Calculated properties

Al_Au in gold (Au) (Fm-3m) was studied in r2SCAN, where its Bader charge on Al equals 1.81 e, its Al magnetic moment equals 0 μB, its defect relaxation volume equals -2.7 Å³ and its minimum Al-Au distance equals 2.86 angstrom.
Al on Mg's site next to Ga on Mg's site in MgO (Fm-3m) (charge 0, atom: Al with 6 O at 1.93 to 2.00 Å, part of the defect) was studied in r2SCAN, where its ground-state Bader charge of Al equals 2.51 e.
Within r2SCAN, the (O_N + Sc_Al) complex in aluminum nitride (AlN) (charge state -1) is found to have a q_Bader(Al) averaged over 2 atoms 2.2 Å from the defect center of 2.40 e, a Bader charge of one Al atom 2.4 Å from the defect center of 1.35 e, a Bader charge of one N atom 2.5 Å from the defect center of -2.29 e, a Bader charge of one Al atom 2.5 Å from the defect center of 2.42 e, a q_Bader(N) averaged over 2 atoms 2.9 Å from the defect center of -2.27 e and a q_Bader(N) averaged over 2 atoms 3.1 Å from the defect center of -2.38 e.
Within r2SCAN on r2SCAN+rVV10 geometries, a surface Al atom (bonded to 2 F and O, and to Cl of the adsorbate; 0.2 Å above the adsorbate-free surface's top heavy atom) beside reacted SiHCl3 (split into Cl2HSi (on O) and Cl (on Al)) on am-Al2O3 with a surface F concentration of 7.2 at./nm² (at a coverage of 0.90/nm²) (remark: one small patch, and a learned potential made the glass; the surface is metastable, as it has a lower form; other products may be lower) is found to have a Bader charge on Al in the ground state of 2.47 e and a Bader charge on Al in the core-hole state, including the charge of the hole of 2.88 e.
Within r2SCAN, the (Al_Y + Ge_Y) complex in cubic yttrium oxide (Ia-3) (charge -1, on the Y site with 6 O at 2.25 to 2.33 Å and the Y site with 6 O at 2.28 Å, atom: Al with 4 O at 1.80 to 1.89 Å, part of the defect) is found to have a ground-state Bader charge of Al of 2.48 e.
A surface Al atom (bonded to 9 Al, and to Si of the adsorbate; 0.1 Å above the adsorbate-free surface's top heavy atom; one of 2 alike) beside the adsorbed product of the step SiH3* → SiH2* + H* (earlier: SiH4 dissociates at its bond to H) on Al(111) (clean surface) (at a coverage of 0.91/nm²) was studied in r2SCAN on r2SCAN+rVV10 geometries (remark: the product may have lower forms), where its Bader charge on Al in the ground state equals 0.60 e, its Bader charge on Al in the core-hole state, including the charge of the hole equals -1.16 e and its difference between the highest and lowest initial-state Al 2p3/2 shifts of like atoms equals 0.20 eV.
Within r2SCAN on r2SCAN+rVV10 geometries, an Al atom (bonded to 3 C, and to O of the surface) of intact adsorbed Al(iPr)3 on α-cristobalite SiO2(101) with 4.9 Q³ silanols/nm² (at a coverage of 0.61/nm²) is found to have a Bader charge on Al in the ground state of 2.28 e, a Bader charge on Al in the core-hole state, including the charge of the hole of 2.30 e and an adsorbate Bader electron gain in the core-hole state (overstates charge transfer) of 0.11.
O on As's site next to a vacancy of Al in zinc-blende AlAs (F-43m) (charge -2) was studied in r2SCAN, where its q_Bader(Al) averaged over 3 atoms 2.6 Å from the defect center equals 2.09 e, its q_Bader(As) averaged over 3 atoms 3.1 Å from the defect center equals -1.81 e, its q_Bader(As) averaged over 4 atoms 3.9 Å from the defect center equals -1.96 e, its q_Bader(Al) averaged over 5 atoms 4.2 Å from the defect center equals 1.96 e and its q_Bader(As) averaged over 3 atoms 4.8 Å from the defect center equals -1.99 e.